Computed values

the monocation [Pb(C2H7NO)(OH)(H2O)]⁺ in water solution (seesaw, singlet, ligand bound by 1 alcohol OH and 1 amine N, protonated at coordinated alcohol O; ligand, in any protonation state: ethanolamine) was studied in B3LYP-D4/C-PCM with 12 explicit outer waters, where its mean length of the Pb–N bonds to the ligand's amine donors equals 2.480 Å, its mean bond length from Pb to the ligand's alcohol OH equals 2.624 Å, its average lead–hydroxide bond distance equals 2.270 Å, its mean lead–oxygen distance for inner-sphere water ligands equals 2.638 Å, its number of hydrogen bonds accepted from the solute by outer-shell water molecules equals 5 and its number of solute–outer water hydrogen bonds with the solute as acceptor equals 4.